Calculations on Ba<sub>2</sub>SrRuO<sub>6</sub> in I4/m (-1.5% biaxial strain in the (001) plane) with r²SCAN+D3(BJ) (remark: not the ground state) yield a net moment of 0.20 μB per atom.

Calculations on TaW4Mo in Cmm2 with PBEsol+SOC yield a calculated band gap of 0.00 eV.

Calculations on Mg<sub>3</sub>Cu<sub>2</sub>Sn in P4/mmm with PET-OMAD-S (machine-learned potential) yield a volume of 17.8 Å³ per atom.

Calculations on Al<sub>4</sub>RhNi in I422 with DFT (PBEsol) yield a density of states within about 0.2 eV of the Fermi level of 0.425 states/eV per atom, a shear modulus (Hill average) of 41.48 GPa, a Young's modulus (Hill average) of 110.6 GPa, an elastic constant C11 of 158.9 GPa, an elastic constant C12 of 137.5 GPa and an elastic constant C13 of 52.47 GPa.

Calculations on Zn<sub>2</sub>ScNO<sub>2</sub> in Cmc2<sub>1</sub> (on the lattice of Zn2GaNO2) with vdW-DF3-opt2 yield a calculated band gap of 2.35 eV.

With DFT (r2SCAN), we obtain for NbInO2 in R-3m (on the lattice of VInO2) a mean distance to the nearest neighbour of 2.113 Å and a mean distance from the Nb site to its 6 nearest neighbours of 2.100 Å.

With DFT (r2SCAN), we obtain for ordered Mg<sub>0.8</sub>Zn<sub>0.2</sub>S<sub>0.4</sub>Se<sub>0.6</sub> in Imm2 a volume of 24.1 Å³ per atom.

Calculations on ordered Ga<sub>0.4</sub>Al<sub>0.6</sub>P<sub>0.6</sub>As<sub>0.4</sub> in R3m with DFT (PBEsol) yield an energy of formation of -0.45 eV per atom.